First-principles data

When CaAl4As4S [Pmm2] is calculated with DFT (r2SCAN), the formation energy is -0.96 eV per atom. We ran r2SCAN+U on CuNi2CrO6 [P-1] and found that its formation energy is -1.29 eV per atom.